First-principles data

- a-InGaZnO4 (cooling rate 270 K/ps), In atom (bonded to 5 O; 3.52 Å from the defect) at an O vacancy holding two H (charge 0; as two H on metals; the missing O was bonded to 1 In, 1 Ga and 2 Zn; nearest metals Ga at 1.8 Å, Zn at 2.0 Å, In at 2.2 Å, Zn at 2.3 Å and In at 3.6 Å): LAK on r2SCAN geometries (remark: such values missed their lab check, which had only other elements; a learned potential made the glass) quadrupole coupling constant C_Q of ¹¹⁵In -118 MHz
- amorphous multicomponent oxide with In, Ga and Zn cations in a mole ratio of 2:1:3, In atom (bonded to 6 O at 2.10 to 2.44 Å), defect-free quenched configuration #1: HSE06 on r2SCAN geometries (remark: such values missed their lab check, which had only other elements; a learned potential made the glass) quadrupole coupling constant C_Q of ¹¹⁵In 375 MHz
- amorphous In-Ga-Zn oxide (In:Ga:Zn = 4:2:3), In atom (bonded to 5 O; to 6 O without the defect; 2.90 Å from the defect) at an O vacancy holding two H (charge +2; as one H on metal and a hydroxyl; the missing O was bonded to 3 In and 1 Zn; nearest metals In at 2.0 Å, Zn at 2.1 Å, In at 2.3 Å, In at 2.7 Å and Ga at 3.1 Å): r²SCAN (remark: such values missed their lab check, which had only other elements; a learned potential made the glass) quadrupole coupling constant C_Q of ¹¹⁵In 215 MHz, EFG asymmetry parameter η 0.84
- amorphous In-Ga-Zn oxide (In:Ga:Zn = 4:1:1), In atom (bonded to 6 O; 2.43 Å from the defect) at interstitial H (charge -1; as a hydroxyl; nearest metals In at 2.4 Å, Zn at 2.6 Å, In at 2.8 Å, In at 2.8 Å and In at 3.1 Å): r²SCAN (remark: such values missed their lab check, which had only other elements; a learned potential made the glass; metals trap two of the electrons, and in HSE06 such forms are almost never as stable as charge +1; includes a lasting rearrangement of the glass) quadrupole coupling constant C_Q of ¹¹⁵In -180 MHz, EFG asymmetry parameter η 0.74
- amorphous In-Ga oxide (In:Ga = 3:1), In atom (bonded to 5 O; to 6 O without the defect; 2.57 Å from the defect) at an O vacancy (charge +2; the missing O was bonded to 4 In; nearest metals In at 2.4 Å, In at 2.5 Å, In at 2.6 Å, In at 3.1 Å and In at 3.2 Å): r²SCAN (remark: such values missed their lab check, which had only other elements; a learned potential made the glass; includes a lasting rearrangement of the glass) quadrupole coupling constant C_Q of ¹¹⁵In -198 MHz, EFG asymmetry parameter η 0.65
- amorphous multicomponent oxide with In, Ga and Zn cations in a mole ratio of 1:1:2, In atom (bonded to 5 O; 3.54 Å from the defect) at an O vacancy holding one H (charge -1; as H on metal; the missing O was bonded to 1 In and 2 Zn; nearest metals Zn at 1.9 Å, Zn at 2.3 Å, Zn at 2.9 Å, In at 2.9 Å and Zn at 3.3 Å): r²SCAN (remark: such values missed their lab check, which had only other elements; a learned potential made the glass; it may ionize in a larger cell; metals trap two of the electrons, and in HSE06 such forms are almost never as stable as charge +1; includes a lasting rearrangement of the glass) quadrupole coupling constant C_Q of ¹¹⁵In -340 MHz, EFG asymmetry parameter η 0.87
- amorphous In2O3 (a-In2O3), In atom (with a share of the trapped electrons; neighbours O at 2.18, 2.25, 2.25 and 2.26 Å; nearest metal In at 3.08 Å; 1.91 Å from the defect) at an O vacancy holding one H (charge -1; as H on metal; the missing O was bonded to 3 In; nearest metals In at 1.8 Å, In at 1.9 Å, In at 2.2 Å, In at 3.5 Å and In at 3.5 Å): LAK on r2SCAN geometries (remark: such values missed their lab check, which had only other elements; a learned potential made the glass; it may ionize in a larger cell; metals trap two of the electrons, and in HSE06 such forms are almost never as stable as charge +1; the sign means little, as η is near 1) quadrupole coupling constant C_Q of ¹¹⁵In 216 MHz, EFG asymmetry parameter η 0.98
- amorphous multicomponent oxide with In, Ga and Zn cations in a mole ratio of 10:1:1, In atom (bonded to 6 O at 2.05 to 2.43 Å), defect-free quenched configuration #4: LAK on r2SCAN geometries (remark: such values missed their lab check, which had only other elements; a learned potential made the glass) quadrupole coupling constant C_Q of ¹¹⁵In -337 MHz
- amorphous In-Ga-Zn oxide (In:Ga:Zn = 3:1:2), In atom (bonded to 5 O and 1 H; to 6 O without the defect; 2.29 Å from the defect) at an O vacancy holding two H (charge +2; as one H on metal and a hydroxyl; the missing O was bonded to 2 In and 1 Ga; nearest metals In at 2.1 Å, In at 2.4 Å, Ga at 2.4 Å, Ga at 3.2 Å and Zn at 3.5 Å): r²SCAN (remark: such values missed their lab check, which had only other elements; a learned potential made the glass) quadrupole coupling constant C_Q of ¹¹⁵In -218 MHz, EFG asymmetry parameter η 0.62
- amorphous In-Ga oxide (In:Ga = 2:1), In atom (bonded to 6 O at 2.08 to 2.33 Å), defect-free, quenched sample 1: LAK on r2SCAN geometries (remark: such values missed their lab check, which had only other elements; a learned potential made the glass) quadrupole coupling constant C_Q of ¹¹⁵In 91 MHz
- amorphous In-Ga-O with In:Ga = 1:1, In atom (bonded to 5 O; 3.50 Å from the defect) at interstitial H (charge -1; as a hydroxyl; nearest metals Ga at 2.5 Å, In at 2.6 Å, Ga at 2.8 Å, In at 3.2 Å and In at 3.3 Å): r²SCAN (remark: such values missed their lab check, which had only other elements; a learned potential made the glass; metals trap two of the electrons, and in HSE06 such forms are almost never as stable as charge +1) quadrupole coupling constant C_Q of ¹¹⁵In -160 MHz, EFG asymmetry parameter η 0.84
- amorphous In-Zn oxide (In:Zn = 5:1), In atom (bonded to 6 O; to 5 O without the defect; 3.98 Å from the defect) at interstitial H (charge -1; as H on metal; nearest metals In at 1.9 Å, In at 1.9 Å, In at 2.1 Å, In at 3.0 Å and In at 3.2 Å): HSE06 on r2SCAN geometries (remark: such values missed their lab check, which had only other elements; a learned potential made the glass; usually not the lowest form at this charge) quadrupole coupling constant C_Q of ¹¹⁵In 254 MHz
- amorphous In-Ga-Zn oxide (In:Ga:Zn = 2:1:1), In atom (bonded to 6 O; 3.91 Å from the defect) at interstitial H (charge -1; as H on metal; nearest metals In at 1.8 Å, Ga at 2.6 Å, Zn at 2.7 Å, Zn at 2.7 Å and In at 2.7 Å): r²SCAN (remark: such values missed their lab check, which had only other elements; a learned potential made the glass; usually not the lowest form at this charge; includes a lasting rearrangement of the glass) quadrupole coupling constant C_Q of ¹¹⁵In -170 MHz, EFG asymmetry parameter η 0.22
- amorphous multicomponent oxide with In, Ga and Zn cations in a mole ratio of 5:1:6, In atom (bonded to 6 O at 2.11 to 2.32 Å), defect-free quenched configuration #4: HSE06 on r2SCAN geometries (remark: such values missed their lab check, which had only other elements; a learned potential made the glass) quadrupole coupling constant C_Q of ¹¹⁵In -207 MHz
- amorphous multicomponent oxide with In, Ga and Zn cations in a mole ratio of 3:2:1, In atom (bonded to 5 O at 2.03 to 2.44 Å), defect-free quenched configuration #2: LAK on r2SCAN geometries (remark: such values missed their lab check, which had only other elements; a learned potential made the glass) quadrupole coupling constant C_Q of ¹¹⁵In -267 MHz